First-principles data

1. half-Heusler BiRhTi: r²SCAN average QTAIM charge of Ti 1.43 e, average QTAIM charge of Rh -1.29 e, average QTAIM charge of Bi -0.14 e